At the PET-OMat-S (machine-learned potential) level, half-Heusler CuMgSb ((001)-plane biaxial strain: +3%, cell clamped out of plane) (remark: without LO-TO splitting) shows a highest zone-center phonon of 192 cm⁻¹.
According to MACE-MPA-0 (machine-learned potential), Ta4Au (space group Fmmm) (remark: without LO-TO splitting) has a highest zone-center phonon of 137 cm⁻¹.